Calculated properties

When Cs₃Rb₃O₂Br₂ (Fmmm, No. 69) is calculated with SevenNet-l3i5 (machine-learned potential), the V/N is 37.9 A^3/atom. When CoCuAl₂ (Cmme, No. 67) is calculated with EAM (force field) (remark: doubtful: it relaxed to a cell whose proportions differ from the given one's by over 8%), the V/N is 14.2 A^3/atom. We ran PBEsol on LiBiSeTe (Pmn2₁, No. 31) (+3% uniaxial deformation along [001]) and found that its V/N is 27.4 A^3/atom. We ran PBE on Hf₂ZrTiN₄ (Cm, No. 8) ((001) plane strained biaxially by -0.8%) and found that its V/N is 11.2 A^3/atom.